First-principles data

Task: estimate the HSE06 result for ZnBe₂N₂ in P4₂/nmc.
Answer: volume 8.4 Å³/atom